Task: estimate the MACE-MPA-0 (machine-learned potential) result for Cd5BeS3Se3 (P3m1, #156) (remark: without LO-TO splitting).
Answer: highest Γ-point phonon frequency 530 1/cm